Computed values

A (1 0 0)-oriented surface of In2Te (C2/m, #12) (12.5 Å film) was studied in LDA, where its density of electronic states g(E) within roughly 0.2 eV on either side of the Fermi level equals 0.244 states/eV per atom.

Within HSE12s, La3SnSb2 (Immm, #71) is found to have a density of electronic states g(E) within roughly 0.2 eV on either side of the Fermi level of 0.469 states/eV per atom.

Within HSE06, a (11-20)-oriented surface of YScCS (P6_3mc, #186) (7.1 Å film) is found to have a surface energy σ of 1.49 J m⁻².

Within PET-MAD-S 1.6 (machine-learned potential), neutral interstitial nitrogen (N_i) in IrRh2Al8 (P1, #1) (33-atom cell, from the pure elements) is found to have a ΔE_f of -0.15 eV.

A neutral palladium-on-copper antisite (PdCu) (site 2 of 2) in CaPd6Cu6 (C2/m, #12) (26-atom cell, from the pure elements) was studied in SG4 (remark: doubtful: it includes the strain energy of another functional's geometry), where its ΔE_f equals 0.20 eV.

Ge2BiSb3Te8 (Pm, #6) was studied in optB88-vdW, where its calculated bandgap equals 0.34 eV.

A (0001)-oriented surface of CrRh2 (P6_3/mmc, #194) (6.4 Å film) was studied in PET-OMat-S (machine-learned potential), where its surface energy σ equals 1.58 J m⁻².

Within GW (G₀W₀@r²SCAN), a neutral Ge vacancy in Cs2Hg3Ge2S8 (P-1) (30-atom cell) is found to have a calculated widest gap in the density of states around E_F of 2.850 eV and a calculated energy gap between occupied and unoccupied states of 2.850 eV.